B substituting for Si at the C-core basal-plane 90° Shockley partial in carborundum [P63mc] (4H polytype, Burgers vector 1/3⟨1-100⟩, line along ⟨11-20⟩, glide plane (0001), core structure: glide set, with the double-period reconstruction, one defect per 12.3 Å of line) was studied in HSE06 on r²SCAN geometries (remark: the same calculation in r2SCAN missed its lab check in Si), where its binding energy to the dislocation (positive if they attract, charge -1) equals 0.45 eV and its binding energy to the dislocation (positive if they attract, charge 0) equals 1.57 eV.

the elementary step AlHCl2* + * → AlHCl* + Cl* on Cu(111) was studied in RPBE//rev-vdW-DF2 (remark: this method puts whole depositions too far uphill), where its reaction energy (each species adsorbed separately) equals 0.38 eV.

Within r²SCAN molecular dynamics, one impact of a neutral 15 eV Ar atom on rearranged form of amorphous SiO2 with F (incident along the normal, aimed at a point 0.1 Å from the middle of the widest gap between the top atoms, on a line that passes 1.84 Å from F 0.5 Å below the top and 1.56 Å from O 1.2 Å below the top, slab at 0 K, depths below the host's highest atom, negative above it) (remark: the total energy wasn't well conserved; one trajectory, not a mean; a learned potential made the glass) is found to have a kinetic energy of the slab (at 522.5 fs) of 3.25 eV, a kinetic energy of the slab (at 564.5 fs) of 2.53 eV and a kinetic energy of the slab (at 606.5 fs) of 2.36 eV.

Within harmonic transition-state theory on r²SCAN+rVV10//rev-vdW-DF2, the reaction Co(cyclo[C(CHCH3)CHCHCHCH])(EtCp)* → Co(EtCp)* + cyclo[C(CHCH3)CHCHCHCH]* on Co(0001) (remark: the same calculation in rev-vdW-DF2 missed its lab check on barriers; its magnetic state may differ from rev-vdW-DF2's) is found to have a log10 of the forward rate constant in s⁻¹ (200 °C) of 4.4, a log10 of the forward rate constant in s⁻¹ (300 °C) of 6.0, a log10 of the forward rate constant in s⁻¹ (400 °C) of 7.1 and a log10 of the backward rate constant in s⁻¹ (300 °C, per site at unit coverages) of 1.7.